Computed values

[LDA] 24R-silicon carbide, biaxially strained by +1% in the (0001) plane: effective mass of electrons = 0.42 m_0; vs experiment: unstrained SiC (phase not stated): electron mass = 0.6 m_e
[PBEsol] zincblende gallium phosphide (F4̄3m, no. 216), at 3 GPa: effective mass of electrons = 0.31 m_0; vs experiment: GaP (F-43m): electron mass = 0.25 m_e (n-type, cyclotron mass, B along [100], pulsed-field cyclotron resonance)
[LDA] SnSi₃C₄ (P4̄3m, no. 215), +1.6% strain along the [111] axis, no transverse cell relaxation: effective mass of electrons = 0.55 m_0
[PBEsol] Na₂LiS₃ (Amm2, no. 38), (001) biaxial strain, ε_∥ = +2%, ε_⊥ = 0: effective mass of electrons = 0.35 m_0
[MS2] BiSbO₃ (R3̄, no. 148): effective mass of electrons = 0.76 m_0
[LDA] PtO₈ICl (R3, no. 146) (remark: doubtful): effective mass of electrons = 2.55 m_0
[PBE] W₂Mo₂S₇Se, freestanding sheet, isotropic in-plane strain of +0.5%: effective mass of electrons = 0.40 m_0
[LDA] Sn4S3Se5 (Cm), +1% biaxial strain in the (100) plane (remark: doubtful): effective mass of electrons = 0.25 m_0
[PBEsol] RbLiSe₂ (P6₃/mmc, no. 194): effective mass of electrons = 0.61 m_0
[r²SCAN] NaMgBi (P4/nmm, no. 129): effective mass of electrons = 0.07 m_0
[PBEsol] cubic perovskite barium titanate: effective mass of electrons = 0.57 m_0; vs experiment: BaTiO3 (P4mm): electron mass = 6.5 m_e (n-type)
[PBE] GeCO₄ (C2, no. 5): effective mass of electrons = 0.63 m_0
[PBEsol] Pb₂Cd₂S₃Se (P3m1, no. 156): effective mass of electrons = 0.28 m_0
[PBE] lanthanum niobate (I4₁/a, no. 88), strained +4.5% in shear between [110] and [001] (remark: doubtful): effective mass of electrons = 2.96 m_0
[LDA] LaBiAl₂O₆ (I4̄2m, no. 121), [100] axis strained uniaxially by -0.75%: effective mass of electrons = 0.27 m_0
[PBE+D3(BJ)] Sn2S3Se (P3m1), -2.4% biaxial strain in the (0001) plane: effective mass of electrons = 0.33 m_0
[PBE] MgZn₂In₂O₆ (R3m, no. 160), biaxially strained by +0.8% in the (0001) plane: effective mass of electrons = 0.18 m_0
[r²SCAN+rVV10] KLaHfTiO₆ (F4̄3m, no. 216), at 9 GPa (remark: doubtful): effective mass of electrons = 0.63 m_0
[SCAN] ScGaN2 (P3m1): effective mass of electrons = 0.22 m_0
[PBE] Al₅GaAs₄Sb₂ (P1, no. 1), biaxially strained by -2% in the (100) plane (remark: doubtful): effective mass of electrons = 0.10 m_0
[PBEsol] Li₈HfO₆ (R3̄, no. 148): effective mass of electrons = 0.60 m_0
[PBE] β-germanium nitride (P6₃/m, no. 176): effective mass of electrons = 0.21 m_0
[PBEsol] Sn₃PtS₆Se₂ (Cm, no. 8): effective mass of electrons = 0.55 m_0
[PBE] InAl3P2As2 (Pm), +1.6% biaxial strain in the (001) plane (remark: doubtful): effective mass of electrons = 0.16 m_0
[PBEsol] Li₄TiCO₆ (C2, no. 5) (remark: doubtful): effective mass of electrons = 7.14 m_0
[PW91+U] W₃MoO₁₂ (P4, no. 75) (remark: doubtful): effective mass of electrons = 0.28 m_0
[PBEsol] HfSn₂SiO₈ (Pmmm, no. 47), biaxially strained by -1% in the (001) plane: effective mass of electrons = 0.30 m_0
[LDA] Ag3AsS3 (C2/c), -3% uniaxial strain along [001], other dimensions held: effective mass of electrons = 0.44 m_0
[r²SCAN] LaTaN₂O (Fmmm, no. 69), +2% strain along the [010] axis, no transverse cell relaxation (remark: doubtful): effective mass of electrons = 0.38 m_0
[PW91] Li₄TeO₅ (P1̄, no. 2), biaxially strained by -3% in the (010) plane: effective mass of electrons = 0.70 m_0
[PBE] La₂PbS₄ (I4̄2d, no. 122), [110] axis strained uniaxially by +3% (remark: doubtful): effective mass of electrons = 0.54 m_0
[GLLB-SC] BaSr₂MgGe₂O₈ (P3̄m1, no. 164), biaxially strained by -3% in the (0001) plane: effective mass of electrons = 0.47 m_0